Simulation summary

r2SCAN+U shifted to the HSE06 gap run on LiAgUCl6 (space group P-31c) finished: real part of the refractive index at 589 nm with the electric field perpendicular to c = 1.89, refractive index n_c at 589 nm = 1.87